Crystal; Symmetry; Method; Calculated density [g/cm³]; Energy relative to the most stable decomposition products [meV/atom]; Cohesive energy per atom [eV/atom]; lab value
CaO; P63/mmc; r2SCAN meta-GGA; 3.36; 85; 5.60; CaO (Fm-3m): density 3.35 g/cm³ (theoretical (fully dense)), cohesive energy 5.43 eV per atom